Simulation summary

## triclinic Ga2SeS (No. 1)
LDA results
mixing energy relative to GaS and GaSe in the R-3m structure: 3.038 meV atom⁻¹